Calculated properties

compound; case; theory; remark; result
α-cristobalite SiO2(101) with 4.9 F per nm²; "etch step (*O)SiF3 + HF(g) → *OH + SiF4(g) (HF breaking the last Si-O back bond; once the site has reacted with 2 HF), 1.63 nm² cell"; HSE06-D3(BJ)//r²SCAN+rVV10 with a CCSD(T) cluster correction; r2SCAN+rVV10 missed its lab check on barriers; "activation barrier relative to the adsorbed reactants 1.43 eV; ETS (relative to separated reactants) 1.11 eV; activation energy of the reverse reaction starting from the adsorbed products 1.53 eV; effective activation energy Ea,eff (largest rise from any state to any subsequent state, desorption included) 1.43 eV"
clean silicon (111) surface with a 2×2 array of adatoms; "reaction SiH4(g) → SiH3* + H* (dissociative adsorption; SiH3 goes to the Si rest atom and H to the Si adatom) at an adatom and the nearest rest atom (bare Si and bare Si), 1.54 nm² cell"; rev-vdW-DF2//r²SCAN+rVV10; r2SCAN+rVV10 missed its lab check on barriers; "activation barrier relative to the adsorbed state 0.76 eV; TS energy vs. separated reactants 0.49 eV; energy barrier of the reverse step 2.19 eV; max(Ej − Ei) over all states i and later states j of the reaction path 0.76 eV"